[transition-state theory on rev-vdW-DF2//r2SCAN+rVV10 (no better than guessing on published processes)] clean W(110) vs. a-Si3N4, σ(NH2) = 4.3 nm⁻², σ(NH) = 4.3 nm⁻², initial uptake of (tert-butylimido)tris(dimethylamido)tantalum with no inhibitor, at 10 Pa precursor (remark: this method missed its lab check on sticking probabilities; first steps on ideal surfaces, not a film's selectivity; one patch of a glass that a learned potential made; the slab has a lower form; this approach missed its lab check on selectivity; uptake on W(110) may be too high): log10 of the W(110)/Si3N4 uptake rate ratio at 150 °C = 3.4, log10 of the W(110)/Si3N4 uptake rate ratio at 250 °C = 4.3, log10 of the W(110)/Si3N4 uptake rate ratio at 350 °C = 4.9